Simulation summary

[RPBE] isolated Os adatom on Fe(100): shortest distance to an Fe atom at the transition state of the lowest-barrier hop = 2.22 Å, height h at the TS of the most favorable hop, above the top atom of the clean surface = 1.04 Å, Bader charge at the saddle point of the lowest-barrier hop = -0.62 e, absolute value of the Hirshfeld-projected spin moment on the adatom, easiest-hop TS = 0.97 Bohr magnetons